DFT results

compound  symmetry  functional  result
TlPbSe₂  Pmmn, No. 59  HSE06 with spin-orbit coupling  computed electronic band gap 0.00 eV
CaAuP  P6₃/mmc, No. 194  r2SCAN  magnetic moment per atom 0.00 Bohr magnetons per atom
Na₃SbO₄(011) slab  P2/c, No. 13  r2SCAN  surface energy σ 0.72 J/m^2
Sr3AsP2  P-62m  r2SCAN+rVV10  ρ 3.82 g/cm^3; E_hull (compound itself excluded from the hull) 10 meV per atom; cohesion energy 3.93 eV atom⁻¹